{"formula": "a Ga dangling bond (backed by three N) with added SH near the interface of SiO2 on the polar faces of GaN", "case": "0.6 Å into the GaN from interface 1, the Ga face, (0001), of GaN against SiO2", "xc": "DFT-r2SCAN", "remark": "one site in one model; one charge is only metastable; a lower structure may be missing; the passivant also bonds to other atoms; a nearby site is lower; a lower state of another sort isn't counted; its depth differs with its charge; the same calculation in HSE06 missed its lab check", "Et − Ev (+1/0), GaN [eV]": -0.20}